DFT (PBEsol) predicts that γ-Si3N4 (space group Fd-3m, #227) (+1% biaxial strain in the (001) plane) has an average of the two in-plane principal stresses (tension taken as positive) of 5.669 GPa. PBE+D3(BJ) gives ReTi2WS8 (space group P-6m2, #187) (+1.6% biaxial strain in the (0001) plane) an average of the two in-plane principal stresses (tension taken as positive) of 3.371 GPa. DFT (PBE) predicts that TaLuO4 (space group P2/c, #13) (+3% biaxial strain in the (001) plane) has an average of the two in-plane principal stresses (tension taken as positive) of 7.078 GPa.